DFT results

Within DFT (PBE), CeB4C2 (I4/mmm) is found to have a magnetic moment of 0.04 μB per atom.
Within r²SCAN+U+rVV10, K2MnCl4 (potassium tetrachloromanganate(II)) (Cmce) is found to have a site magnetic moment (max.) of 4.43 μB and an energetic preference for ferromagnetism over the lowest-lying alternative ordering of -35 meV per magnetic atom.
Within DFT (PBE), Na4MnAsCl3 (P4/nmm) is found to have a formation energy of -1.36 eV per atom.
Within r2SCAN meta-GGA, ScCoNi2 (P63/mmc) is found to have an atomic volume of 12.6 Å^3/atom.
Within r2SCAN meta-GGA, Al2VO4(PO4) (P21212) is found to have an atomic volume of 16.3 Å^3/atom.
Lu2TeO6 (P212121) was studied in DD-r²SCANH with spin-orbit coupling, where its calculated energy band gap equals 6.42 eV.
Within r²SCAN+rVV10, LaAlTeO6 (P-31c) is found to have a formation energy of -2.64 eV per atom.
Within HSE06 hybrid DFT, BaHgS2 (Pmc21) is found to have a calculated energy band gap of 2.07 eV.